Calculated properties

## RuCu3Al6 [P3m1], Sn substituting for Al (site 3 of 6), 1 in 24
MACE-MPA-0 (machine-learned potential) results
substitution energy: 0.88 eV